{"compound": "Hf₃TiSe₈", "system": "neutral antisite Se on the Hf sublattice in a sheet, 36-atom cell", "method": "hybrid DFT (HSE06)", "valence band maximum below the vacuum level [eV]": 6.04}
{"compound": "Hg₂ZnTe₃", "space_group": "Imm2, #44", "system": "(010)-oriented surface, 6.9 Å film", "method": "DFT (PBE)", "valence band maximum below the vacuum level [eV]": 5.05}